PtBaGeSi2 (I4mm) was studied in DFT-r2SCAN, where its electric field gradient (EFG) V_zz at platinum nuclei equals 2.87 ×10²¹ V/m² and its asymmetry parameter η of the Pt EFG tensor equals 0.00.
Within DFT-r2SCAN, Sn4Au3IrSr2 (P-4m2) is found to have an electric field gradient (EFG) V_zz at iridium nuclei of -3.15 ×10²¹ V/m² and an asymmetry parameter η of the Ir EFG tensor of 0.00.
IrRhCaP2 (C2/m) was studied in DFT-r2SCAN, where its electric field gradient (EFG) V_zz at iridium nuclei equals 8.24 ×10²¹ V/m², its asymmetry parameter η of the Ir EFG tensor equals 0.84, its absolute value of the nuclear quadrupole coupling constant of iridium equals 163 MHz and its Ir NQR frequency ν_NQR (highest line) equals 90.4 MHz.
Pd6Ba12Sb (Im-3) was studied in DFT-r2SCAN, where its electric field gradient (EFG) V_zz at barium nuclei equals 6.29 ×10²¹ V/m², its asymmetry parameter η of the Ba EFG tensor equals 0.41, its absolute value of the nuclear quadrupole coupling constant of barium equals 35.9 MHz, its Ba NQR frequency ν_NQR (highest line) equals 18.5 MHz, its electric field gradient (EFG) V_zz at palladium nuclei equals 7.64 ×10²¹ V/m² and its asymmetry parameter η of the Pd EFG tensor equals 0.47.
Within DFT-r2SCAN, IrAuSe2 (R-3m) is found to have an electric field gradient (EFG) V_zz at gold nuclei of -42.6 ×10²¹ V/m², an asymmetry parameter η of the Au EFG tensor of 0.00, an absolute value of the nuclear quadrupole coupling constant of gold of 563 MHz, an Au NQR frequency ν_NQR (highest line) of 282 MHz, an electric field gradient (EFG) V_zz at iridium nuclei of 14.0 ×10²¹ V/m² and an asymmetry parameter η of the Ir EFG tensor of 0.00.
Within r2SCAN+rVV10, HgRb6Br8 (R-3) is found to have an electric field gradient (EFG) V_zz at mercury nuclei of 0.11 ×10²¹ V/m² and an asymmetry parameter η of the Hg EFG tensor of 0.00.
InPt2MgBa (I-4m2) was studied in DFT-r2SCAN, where its electric field gradient (EFG) V_zz at platinum nuclei equals -20.8 ×10²¹ V/m² and its asymmetry parameter η of the Pt EFG tensor equals 0.68.
Hg2Cs (Imma) was studied in DFT-r2SCAN, where its electric field gradient (EFG) V_zz at mercury nuclei equals 9.32 ×10²¹ V/m² and its asymmetry parameter η of the Hg EFG tensor equals 0.85.